Simulation summary

Calculations on a (101)-oriented TiZnGa$_{2}$ surface (P4/mmm) with r2SCAN+rVV10 yield an electron work function of 4.16 eV.
Calculations on the (011) surface of CoTe3 (P21/c) (no spin) with r2SCAN+rVV10 yield an electron work function of 4.66 eV.
Calculations on the (210) surface of YIrCuIn (F-43m) with DFT-r2SCAN yield an electron work function of 3.79 eV.
With r2SCAN+rVV10, we obtain for the (010) surface of Ta3S2 (Aem2) an electron work function of 4.94 eV.
Calculations on the (11-26) surface of SrCu2Al (R-3m) with DFT-r2SCAN yield an electron work function of 3.28 eV.
With DFT-r2SCAN, we obtain for a (001)-oriented NbAu$_{2}$ surface (I4/mmm) an electron work function of 4.35 eV.
With DFT-r2SCAN, we obtain for the (10-11) surface of Ti2ZnO (P63/mmc) an electron work function of 3.84 eV.
Calculations on a (010)-oriented TiIr surface (Cmcm) with DFT-r2SCAN yield an electron work function of 4.19 eV.